First-principles data

At the r2SCAN+rVV10 level, Na₂MgSc₂Te₅ in P3m1, trigonal shows a first-step mass loss due to Te release of 16.0 %.